Relaxed structures from a DFT study of a free-standing (-111) film of 5 cation layers cut from monoclinic (P21/c) ZrO2; with 4 × (O added as a peroxide) on each face per 44 Å² cell

They can include metastable forms, forms that only their symmetry keeps from distorting, and reference structures, such as a clean host or a free molecule. Many lattices were held, and may come from another functional. Learned potentials proposed many of the starting structures, and made any amorphous part.

A film (48 O and 20 Zr atoms), relaxed in r2SCAN+rVV10:
68
Lattice="6.7597 0 0 3.2553 6.5656 0 0 0 30.9" pbc="T T F"
O 2.48 4.938 7.009
O 7.174 1.022 7.688
O 8.404 4.088 7.855
O 3.43 2.199 7.977
O 6.589 6.19 7.989
O 5.49 3.659 8.336
Zr 3.553 4.548 8.657
O 6.81 0.149 8.831
Zr 5.442 1.771 8.995
O 4.062 0.095 9.185
Zr 2.033 0.946 9.201
O 3.413 2.564 9.415
Zr 7.038 4.556 9.412
O 7.372 2.454 9.834
O 5.144 5.54 10.025
O 9.035 4.861 10.293
O 5.219 1.827 11.018
O 2.341 1.178 11.395
O 6.882 4.327 11.6
Zr 7.134 2.102 11.954
O 0.184 0.079 12.215
Zr 5.378 5.719 12.194
O 4.05 4.127 12.332
Zr 8.875 5.064 12.316
Zr 3.867 2.113 12.619
O 7.366 6.474 12.956
O 1.892 3.047 13.133
O 5.799 2.345 13.501
O 5.195 5.997 14.225
O 9.124 5.282 14.589
O 3.638 1.875 14.752
Zr 7.138 6.209 15.106
Zr 2.136 3.283 15.367
O 6.95 4.185 15.357
O 7.569 1.698 15.542
Zr 5.625 2.601 15.532
Zr 3.875 6.241 15.794
O 4.121 4.01 16.147
O 5.394 0.603 16.31
O 5.819 6.453 16.675
O 1.96 3.54 17.397
O 5.867 2.838 17.765
O 3.648 5.977 17.943
Zr 3.892 3.772 18.28
Zr 5.644 0.822 18.583
O 3.709 1.758 18.567
Zr 2.382 0.167 18.705
O 7.575 5.806 18.685
Zr 7.384 3.783 18.944
O 0.876 1.559 19.299
O 5.418 4.708 19.504
O 2.54 4.058 19.88
O 5.482 1.026 20.606
O 2.615 0.346 20.874
O 7.147 3.433 21.064
Zr 0.72 1.33 21.488
O 4.345 3.323 21.483
Zr 5.726 4.94 21.697
O 3.696 5.792 21.713
Zr 2.317 4.116 21.904
O 7.708 5.738 22.068
Zr 4.203 1.339 22.241
O 2.268 2.228 22.563
O 4.328 3.687 22.921
O 4.424 6.262 22.91
O 6.113 1.797 23.043
O 7.344 4.863 23.211
O 5.275 0.95 23.891
